Within DFT-r2SCAN, Al2SeS in P-6m2 is found to have a mh* (harmonic average over directions) of 0.544 m₀.
ordered Ga0.75Al0.25P in P3m1 was studied in rSCAN, where its mh* (harmonic average over directions) equals 0.308 m₀.
Within mBJ, high-temperature LaBO3 (uniaxially strained by -1% along [001]) is found to have a mh* (harmonic average over directions) of 1.691 m₀.
AlGa2SbAs2 in Imm2 was studied in DFT-r2SCAN, where its mh* (harmonic average over directions) equals 0.136 m₀.
Within SCAN, CaCN2 in R-3m (+1.2% uniaxial strain along [11-20]) is found to have a mh* (harmonic average over directions) of 0.864 m₀, a strain energy Es of 0.463 meV per atom and an applied uniaxial stress (σ > 0 for tension) of 0.960 GPa.
Ti2Si3C5 in R3m ((0001)-plane biaxial strain: +2.4%, cell clamped out of plane) was studied in DFT-PBEsol (remark: doubtful), where its mh* (harmonic average over directions) equals 2.164 m₀.
ordered W0.25Mo0.75S2 in P-6m2 (+0.5% equibiaxial strain in (0001)) was studied in GFN1-xTB (tight binding) (remark: doubtful: it relaxed to a cell whose proportions differ from the given one's by over 8%), where its mh* (harmonic average over directions) equals 0.847 m₀, its strain energy Es equals 0.539 meV per atom and its half-trace of the in-plane stress tensor (compression negative) equals 0.975 GPa.
Within DFT-PBE, AlGa2P2As in I-4m2 is found to have a mh* (harmonic average over directions) of 0.195 m₀, a Voigt–Reuss–Hill shear modulus of 46.14 GPa, a Young's modulus (Voigt–Reuss–Hill average) of 114.1 GPa, an elastic stiffness constant C11 of 144.6 GPa and an elastic stiffness constant C12 of 24.40 GPa.